Crystal  Symmetry  System  Method  Remark  Result  experiment
Al₄GaInN₆  Cm, #8  biaxially strained by -3% in the (010) plane, cell otherwise fixed  PET-MAD-S 1.6 (machine-learned potential)  -  E_strain 30.28 meV/atom; mean in-plane normal stress in the tension-positive convention -15.03 GPa  -
Se₈Ti₅Tl  C2/m, #12  -  GFN1-xTB (tight binding)  doubtful: it relaxed to a cell whose proportions differ from the given one's by over 8%  DOS within ~0.4 eV of EF 1.694 states/eV per atom  -
AsIn₄P₃  Amm2, #38  -  PBE+D3(BJ)  without LO-TO splitting  maximum zone-center phonon frequency (no LO-TO splitting) 318 cm⁻¹  -
inverse Heusler Mn2CoAl  F-43m  +2.4% biaxial strain in the (001) plane, other dimensions held  DFT-PBE  doubtful  magnetic moment per atom 0.50 μB per atom  unstrained Mn2CoAl (inverse Heusler, F-43m): saturation moment per atom = 0.5 μB
hexagonal Cl₃CsMg  -  -1.5% (0001) biaxial strain  PET-OMAD-S (machine-learned potential)  without LO-TO splitting  maximum zone-center phonon frequency (no LO-TO splitting) 382 cm⁻¹  -
zinc-blende GaAs  F-43m  +1% uniaxial strain along [111]  vdW-DF-cx  -  computed minimum direct band gap 0.157 eV  unstrained GaAs (F-43m): band gap = 1.4 eV (300 K)
wurtzite AlN  P63mc  +1.5% biaxial strain in the (0001) plane, other dimensions held  DFT-PBEsol  -  E_strain 7.245 meV/atom; mean in-plane normal stress in the tension-positive convention 7.269 GPa  -
F₆K₂MoNa  Fm3̄m, #225  -  DFT-PBE  -  magnetic moment per atom 0.30 μB per atom  -